Simulation summary

DFT-r2SCAN predicts that Dy2 Fe1 Ga6 (space group Fm3̄m, #225) has a bulk modulus of 89 GPa.

DFT-r2SCAN gives In1 Nb1 O3 (space group Fd3̄m, #227) a bulk modulus of 129 GPa.

r2SCAN+rVV10 gives As3 Cu2 Mg3 O12 (space group C2/c, #15) a bulk modulus of 122 GPa.

DFT-r2SCAN gives TaAs (space group I41md) a bulk modulus of 188 GPa.

DFT-r2SCAN gives Al2 Cu4 Y1 (space group I4/mmm, #139) a bulk modulus of 120 GPa.

DFT-r2SCAN predicts that PbBiVO5 (space group P-1) has a bulk modulus of 23 GPa.

DFT-r2SCAN predicts that ordered Mg₀.₅Hg₀.₅Se (space group Pmn2₁, #31) has a bulk modulus of 49 GPa.

DFT-r2SCAN predicts that Ag7 Sn1 (space group Fm3̄m, #225) has a bulk modulus of 96 GPa.

r2SCAN+rVV10 predicts that Cd2AsBr (space group I-42d) has a bulk modulus of 37 GPa.

DFT-r2SCAN gives As2 Cu1 Ge1 (space group I4̄2d, #122) a bulk modulus of 76 GPa.

DFT-r2SCAN predicts that O6 Si2 Ti1 (space group C2/c, #15) has a bulk modulus of 114 GPa.

DFT-r2SCAN gives Ba2 O3 Sr1 (space group P3̄m1, #164) a bulk modulus of 81 GPa.

DFT-r2SCAN predicts that LaB3O6 (space group P21/c) has a bulk modulus of 183 GPa.

DFT-r2SCAN predicts that Ta4FeGa (space group P4/mcc) has a bulk modulus of 202 GPa.

DFT-r2SCAN predicts that Zr3GaC (space group Pm-3m) has a bulk modulus of 143 GPa.

DFT-r2SCAN gives Ga1 Ta2 (space group P4₂/mnm, #136) a bulk modulus of 191 GPa.

DFT-r2SCAN gives Si1 V1 (space group P2₁3, #198) a bulk modulus of 189 GPa.

DFT-r2SCAN predicts that Ti3Si (space group Pm-3m) has a bulk modulus of 137 GPa.

r2SCAN+U predicts that Ni1 O4 Te1 (space group P2₁/c, #14) has a bulk modulus of 164 GPa.

DFT-r2SCAN gives C1 In2 Pu6 (space group Fm3̄m, #225) a bulk modulus of 60 GPa.

DFT-r2SCAN gives Pt6Cu5Ge (space group Cmmm) a bulk modulus of 214 GPa.

DFT-r2SCAN predicts that Hf5 Sn3 Zn1 (space group P6₃/mcm, #193) has a bulk modulus of 125 GPa.

DFT-r2SCAN gives Pd1 Pt2 Sc4 (space group R3̄m, #166) a bulk modulus of 117 GPa.

DFT-r2SCAN predicts that cubic perovskite BaNbO₃ (space group Pm3̄m, #221) has a bulk modulus of 185 GPa.